Simulation summary

formula; system; functional; remark; reaction energy per molecule, averaged over the layer [eV]; ΔEr of re-attaching the weakest-held molecule [eV]
clean W(110) surface; full inhibitor layer of 3-hexyne (bound by hexyne → C6H9* + ½ H2), 1.48 nm² cell, 3.4 molecules per nm²; optB88-vdW//r2SCAN+rVV10; r2SCAN+rVV10 missed its lab check on layers' densities and losses; -3.32; -2.53
clean (100)-oriented TiN surface; full inhibitor layer of diethyl sulfide (bound by Et2S → C2H5S* + C2H5*), 1.78 nm² cell, 2.2 molecules per nm²; r2SCAN+rVV10; this method missed its lab check on layers' densities and losses; -1.53; -1.45
clean Ru(0001) surface; full inhibitor layer of benzaldehyde (bound by benzaldehyde → C7H5O* + ½ H2), 1.57 nm² cell, 2.5 molecules per nm²; rev-vdW-DF2//r2SCAN+rVV10; r2SCAN+rVV10 missed its lab check on layers' densities and losses; -2.43; -1.20
bare Cu(111); full inhibitor layer of CF3COOH (bound by CF3COOH → C2O2F3* + ½ H2), 1.48 nm² cell, 6.1 molecules per nm²; r2SCAN+rVV10; this method missed its lab check on layers' densities and losses; -1.04; -1.06